According to DFT (r2SCAN), fcc Cu Σ9 (114)[1-10] symmetrical tilt grain boundary with Zn impurity (substituting on the most open Cu site, one solute atom per 1.08 nm²) (remark: this method missed its lab check) has a segregation energy from substitutional solution in bulk copper (negative when the solute is bound) of -0.08 eV.
According to DFT (r2SCAN), Bi segregant at the Ta-terminated Cu(111)/WC-type TaN(0001) coincidence interface (most stable interstitial site that displaces no host atom, one solute atom per 0.66 nm², matched at 4:3 surface cells, rotated by 30°, TaN strained by -0.6% and -0.6%) (remark: not checked against measurements; an idealized interface, with no sites tried inside the TaN) has a segregation energy from substitutional solution in bulk copper (negative when the solute is bound) of 1.33 eV.